CrGe (space group P2_13, No. 198) by DFT (r2SCAN) => maximum atomic magnetic moment μ_max 2.66 μ_B, magnetisation μ0M 0.00 T, absolute DOS spin polarization at EF 0.00 %, lowest energy among non-FM spin configurations, referenced to FM -82 meV per magnetic atom
SrPtIn (space group Pnma, No. 62), neutral strontium-site vacancy (V_Sr) by DFT (r2SCAN) => net moment change per monovacancy (ΔM_vac) 0.00 μ_B
Cu8Mg16PtIn7Se32 (space group P1, No. 1) by r2SCAN+rVV10 => net spin moment 0.00 μB/atom
GaAl3N4 (space group Pm), (011) surface by r2SCAN+rVV10 => surface energy γ 2.49 J/m²
MgHf4N5 (space group I4/m, No. 87) by DFT (r2SCAN) => mass density 11.86 g/cc, formation energy with respect to competing phases 17 meV per atom, E_coh 6.99 eV atom⁻¹, total DOS at the Fermi energy 0.19 per eV per atom
Hf4GeC2 (space group Cmcm, No. 63) by DFT (r2SCAN) => degree of elongation of the equilibrium particle shape 1.11, flatness of the minimum-surface-energy crystal shape 1.03, fractional area of the dominant set of symmetry-equivalent faces on the Wulff polyhedron 54 %, area-averaged γ of the equilibrium crystal shape (ECS) 1.994 J/m², nanoparticle formation energy (size 5 nm) -0.634 eV atom⁻¹, equilibrium crystal shape (ECS) sphericity Ψ 0.89
chalcopyrite LiInTe2 (space group I-42d) by r2SCAN+rVV10 => mass density 4.79 g/cc, formation energy with respect to competing phases -31 meV per atom, E_coh 3.07 eV atom⁻¹ [expt.: density = 4.87 g/cm³ (tetragonal)]
NaBe7Sn8As16 (space group I-4, No. 82) by DFT (r2SCAN) => rigidity modulus 33 GPa, E 84 GPa
NiCd4In7Sn4As16 (space group I-4, No. 82) by r2SCAN+rVV10 => mass density 5.67 g/cc, formation energy with respect to competing phases 48 meV per atom, E_coh 3.08 eV atom⁻¹, total DOS at the Fermi energy 0.05 per eV per atom
Ag2S2O7 (space group P-1) by hybrid DFT (HSE06) => calculated band gap Eg 4.49 eV
Ti9GeO20 (space group C2/m, No. 12) by DFT (r2SCAN) => E_f -3.15 eV atom⁻¹
monoclinic SrAl2O4 by DD-RSH-CAM with spin-orbit coupling => calculated smallest vertical gap relative to the band gap Eg, both from DD-RSH-CAM 0.11 eV
NaSbBr4 (space group P2/c, No. 13), (22-1) slab by r2SCAN+rVV10 => surface energy γ 0.21 J/m²
NiRh2S4 (space group Fd-3m, No. 227) by DFT (r2SCAN) => E_f -0.59 eV atom⁻¹
NaBiS2 (space group R-3m, No. 166), (10-14) slab by DFT (r2SCAN) => valence band maximum below the vacuum level 4.99 eV
Ba2NiO4 (space group I4/mmm) by DFT (r2SCAN) => rigidity modulus 48 GPa, E 123 GPa
Cu2BeGeS4 (space group I-4, No. 82), (112) slab by DFT (r2SCAN) (remark: may be polar) => surface energy γ 0.65 J/m²
FePt8 (space group I4/mmm, No. 139), (411) slab by DFT (r2SCAN) => surface energy γ 1.93 J/m²
Fe4Ir3 (space group C2/m, No. 12) by DFT (r2SCAN) => bulk modulus B0 215 GPa
Rb2NpO4 (space group I4/mmm, No. 139) by r2SCAN+U => rigidity modulus 26 GPa, E 69 GPa
LiTi3N4 (space group Cmmm, No. 65) by DFT (r2SCAN) => rigidity modulus 193 GPa, E 457 GPa
Sr3Mn2O6 (space group I4/mmm, No. 139) by DFT (r2SCAN) => degree of elongation of the equilibrium particle shape 1, flatness of the minimum-surface-energy crystal shape 1.1, fractional area of the dominant set of symmetry-equivalent faces on the Wulff polyhedron 40 %, area-averaged γ of the equilibrium crystal shape (ECS) 0.89 J/m², nanoparticle formation energy (size 5 nm) -2.593 eV atom⁻¹, equilibrium crystal shape (ECS) sphericity Ψ 0.90
SrCoSi (space group P4/nmm, No. 129) by DFT (r2SCAN) => net spin moment 0.00 μB/atom
Mg4VO5 (space group I4/m, No. 87) by DFT (r2SCAN) => rigidity modulus 128 GPa, E 308 GPa